- Ni3Al4 (R-3m), +4.5% shear strain between [0001] and [1-100]: PET-MAD-S 1.6 (machine-learned potential) strain-induced change in total energy 6.435 meV per atom, shear stress σs 3.571 GPa
- ordered Cd0.6Zn0.4O (R-3m), -1% uniaxial strain along [0001]: DFT (PBE) strain-induced change in total energy 0.601 meV per atom, uniaxial stress (tension positive) -1.571 GPa
- Cd2TeSe (Cm), +1.5% uniaxial strain along [010]: PET-MAD-S 1.6 (machine-learned potential) strain-induced change in total energy 0.797 meV per atom, uniaxial stress (tension positive) 0.544 GPa
- CuAlTi2O6 (R3), -0.75% biaxial strain in the (0001) plane: rigid-ion Morse (force field) strain-induced change in total energy 1.542 meV per atom, avg. in-plane stress (+ = tension) -3.513 GPa